DFT results

At the optB88-vdW//r2SCAN+rVV10 level, an inhibitor layer of imidazole (bound by imidazole → imidazole*) on amorphous SiO2 with 4.1 OH/nm² (lateral cell area: 1.45 nm²) (remark: r2SCAN+rVV10 missed its lab check on layers' densities and losses; one patch of a glass that a learned potential made; the slab has a lower form; this layer may not form) shows a saturation uptake per unit area, until sites run out or further molecules gain over 0.5 eV less than the first of 4.1 molecules per nm².
At the optB88-vdW//r2SCAN+rVV10 level, an inhibitor layer of pyridine (bound by pyridine → pyridine*) on amorphous HfO2 with 6.7 OH/nm² (lateral cell area: 1.19 nm²) (remark: r2SCAN+rVV10 missed its lab check on layers' densities and losses; one more molecule would fit; one patch of a glass that a learned potential made; this layer may not form) shows a saturation uptake per unit area, until sites run out or further molecules gain over 0.5 eV less than the first of 1.7 molecules per nm².
At the RPBE//r2SCAN+rVV10 level, an inhibitor layer of aniline (bound by aniline → C6H6N* + ½ H2) on bare WC(0001), ending in W (lateral cell area: 0.88 nm²) (remark: r2SCAN+rVV10 missed its lab check on layers' densities and losses; another form of the layer is likelier) shows a saturation uptake per unit area, until sites run out or further molecules gain over 2.0 eV less than the first of 3.4 molecules per nm².
According to optB88-vdW//r2SCAN+rVV10, an inhibitor layer of pyridine (bound by pyridine → pyridine*) on hydroxylated monoclinic ZrO2(-111), with 4.5 bridging OH per nm² (1.33 nm² cell) (remark: r2SCAN+rVV10 missed its lab check on layers' densities and losses; this layer may not form) has a saturation uptake per unit area, until sites run out or further molecules gain over 0.5 eV less than the first of 4.5 molecules per nm².